Within BEEF-vdW, NaV3O6 [P63/m] (compare: mixture) is found to have a BEEF-vdW formation energy of -2.278 eV atom⁻¹, a BEEF-vdW ensemble spread in E_form of 0.274 eV atom⁻¹, an ensemble error estimate for the energy with respect to the mixture of competing phases of 13 meV per atom and an ensemble probability of stability against decomposition into its competing phases of 0.00 %.
Within BEEF-vdW, cubic perovskite RbPbCl3 [Pm-3m] (compare: mixture) is found to have a BEEF-vdW formation energy of -1.635 eV atom⁻¹, a BEEF-vdW ensemble spread in E_form of 0.140 eV atom⁻¹, an ensemble error estimate for the energy with respect to the mixture of competing phases of 39 meV per atom and an ensemble probability of stability against decomposition into its competing phases of 15 %.
Within BEEF-vdW, CoZnB [No. 63] (compare: mixture) is found to have a BEEF-vdW formation energy of -0.137 eV atom⁻¹, a BEEF-vdW ensemble spread in E_form of 0.081 eV atom⁻¹, an ensemble error estimate for the energy with respect to the mixture of competing phases of 13 meV per atom and an ensemble probability of stability against decomposition into its competing phases of 0.00 %.
Within BEEF-vdW, Mn2PdBi2 [No. 216] (compare: mixture) is found to have a BEEF-vdW formation energy of 0.048 eV atom⁻¹, a BEEF-vdW ensemble spread in E_form of 0.201 eV atom⁻¹, an ensemble error estimate for the energy with respect to the mixture of competing phases of 53 meV per atom and an ensemble probability of stability against decomposition into its competing phases of 0.00 %.
Within BEEF-vdW, Hf3Si5 [No. 63] (compare: mixture) is found to have a BEEF-vdW formation energy of -0.593 eV atom⁻¹, a BEEF-vdW ensemble spread in E_form of 0.194 eV atom⁻¹, an ensemble error estimate for the energy with respect to the mixture of competing phases of 54 meV per atom and an ensemble probability of stability against decomposition into its competing phases of 51 %.
SrSc3As3 [No. 12] (compare: mixture) was studied in BEEF-vdW, where its BEEF-vdW formation energy equals -1.178 eV atom⁻¹, its BEEF-vdW ensemble spread in E_form equals 0.159 eV atom⁻¹, its ensemble error estimate for the energy with respect to the mixture of competing phases equals 17 meV per atom and its ensemble probability of stability against decomposition into its competing phases equals 4 %.
AlC [No. 166] (compare: mixture) was studied in BEEF-vdW, where its BEEF-vdW formation energy equals -0.034 eV atom⁻¹, its BEEF-vdW ensemble spread in E_form equals 0.225 eV atom⁻¹, its ensemble error estimate for the energy with respect to the mixture of competing phases equals 29 meV per atom and its ensemble probability of stability against decomposition into its competing phases equals 2 %.
Within BEEF-vdW, YMgFe2 [No. 51] (compare: mixture) is found to have a BEEF-vdW formation energy of -0.057 eV atom⁻¹, a BEEF-vdW ensemble spread in E_form of 0.064 eV atom⁻¹, an ensemble error estimate for the energy with respect to the mixture of competing phases of 67 meV per atom and an ensemble probability of stability against decomposition into its competing phases of 50 %.
Ni2TeS [C2/m] (compare: mixture) was studied in BEEF-vdW, where its BEEF-vdW formation energy equals -0.280 eV atom⁻¹, its BEEF-vdW ensemble spread in E_form equals 0.070 eV atom⁻¹, its ensemble error estimate for the energy with respect to the mixture of competing phases equals 16 meV per atom and its ensemble probability of stability against decomposition into its competing phases equals 72 %.
Within BEEF-vdW, V3W2B4C3 [No. 187] (compare: mixture) is found to have a BEEF-vdW formation energy of -0.458 eV atom⁻¹, a BEEF-vdW ensemble spread in E_form of 0.103 eV atom⁻¹, an ensemble error estimate for the energy with respect to the mixture of competing phases of 32 meV per atom and an ensemble probability of stability against decomposition into its competing phases of 2 %.
PdTa2O7 [No. 15] (compare: mixture) was studied in BEEF-vdW, where its BEEF-vdW formation energy equals -2.038 eV atom⁻¹, its BEEF-vdW ensemble spread in E_form equals 0.262 eV atom⁻¹, its ensemble error estimate for the energy with respect to the mixture of competing phases equals 4 meV per atom and its ensemble probability of stability against decomposition into its competing phases equals 0.00 %.